DFT results

Within hybrid DFT (HSE06), a neutral Al-on-Nb antisite (site 1 of 2) in Nb4AlC2P (P-6m2) (32-atom cell, from the pure elements) (remark: doubtful: it includes the strain energy of another functional's geometry) is found to have a formation energy of 2.63 eV.

Within DFT (r2SCAN), a neutral Mg vacancy in Mg3Pd2Ag3 (P-62m) (24-atom cell, from the pure elements) is found to have a formation energy of 1.94 eV.

A neutral As self-interstitial (As<sub>i</sub>) in Rb<sub>2</sub>As<sub>3</sub> (Fmmm) (30-site supercell, μ_As at the As-rich limit) was studied in mBEEF (remark: doubtful: it includes the strain energy of another functional's geometry), where its formation energy equals 1.34 eV.

Within DFT (r2SCAN), a neutral P monovacancy (VP) (site 1 of 4) in GaIn<sub>2</sub>BP<sub>4</sub> (Pm) (vs. pure elements, 32 atoms/cell) is found to have a formation energy of 0.77 eV.

Within r2SCAN+SOC, neutral antisite Al on the Ga sublattice (AlGa) (site 4 of 5) in AlGa<sub>5</sub>Sb<sub>6</sub> (Pm) (vs. pure elements, 24 atoms/cell) (remark: doubtful: it includes the strain energy of another functional's geometry) is found to have a formation energy of -0.06 eV.

A neutral N monovacancy (VN) in InZr<sub>4</sub>GeN<sub>2</sub> (P-6m2) (vs. pure elements, 32 atoms/cell) was studied in hybrid DFT (HSE06) (remark: doubtful: it includes the strain energy of another functional's geometry), where its formation energy equals 4.16 eV.

A neutral Ti monovacancy (VTi) (next to 4 C and 2 O) in Ti<sub>4</sub>C<sub>3</sub>O (Cmmm) (vs. pure elements, 32 atoms/cell) was studied in MACE-MPA-0 (machine-learned potential), where its formation energy equals 5.28 eV.

Within DFT (r2SCAN), neutral antisite Pd on the Sb sublattice (PdSb) in PtPdSb<sub>2</sub> (P-3m1) (vs. pure elements, 36 atoms/cell) (remark: doubtful) is found to have a formation energy of 0.83 eV.

Within DFT (PBEsol), a neutral Ta monovacancy (v<sub>Ta</sub>) (site 3 of 3) in VTiTa<sub>3</sub>C<sub>5</sub> (I4mm) (vs. pure elements, 50 atoms/cell) is found to have a formation energy of 4.76 eV.

Within LAK, a neutral Te monovacancy (VTe) (next to 6 Pb) in SnPb<sub>3</sub>Se<sub>2</sub>Te<sub>2</sub> (R3m) (vs. pure elements, 32 atoms/cell) (remark: doubtful: it includes the strain energy of another functional's geometry) is found to have a formation energy of 1.64 eV.

Within DFT (LDA), a neutral In monovacancy (VIn) (next to 1 As and 3 Sb) in Al<sub>4</sub>In<sub>3</sub>AsSb<sub>6</sub> (R3m) (vs. pure elements, 42 atoms/cell) (remark: doubtful: it includes the strain energy of another functional's geometry) is found to have a formation energy of 2.37 eV.

Within N12, neutral antisite Cu on the P sublattice (CuP) (4-fold site) in Cu<sub>4</sub>La<sub>3</sub>P<sub>4</sub>O<sub>2</sub> (I4/mmm) (vs. pure elements, 26 atoms/cell) (remark: doubtful: it includes the strain energy of another functional's geometry) is found to have a formation energy of 1.83 eV.

Within DFT (LDA), a neutral Pt monovacancy (VPt) in NiPt<sub>3</sub>Co<sub>2</sub> (P-3) (vs. pure elements, 36 atoms/cell) (remark: doubtful: it includes the strain energy of another functional's geometry) is found to have a formation energy of 2.26 eV.

Within PET-OMat-S (machine-learned potential), neutral antisite Sn on the Pb sublattice (SnPb) (site 2 of 4) in SnPb<sub>2</sub>S<sub>2</sub>Te (P3m1) (vs. pure elements, 36 atoms/cell) is found to have a formation energy of 0.19 eV.

Within MACE-MPA-0 (machine-learned potential), a neutral Al monovacancy (VAl) in Al<sub>2</sub>Ti<sub>6</sub>O (Fm-3m) (vs. pure elements, 36 atoms/cell) is found to have a formation energy of 3.24 eV.

Neutral antisite Pt on the Fe sublattice (PtFe) (next to 4 Co and 10 Fe) in PtCo<sub>2</sub>Fe<sub>9</sub> (P4/mmm) (vs. pure elements, 24 atoms/cell) was studied in DFT (r2SCAN), where its formation energy equals -0.11 eV.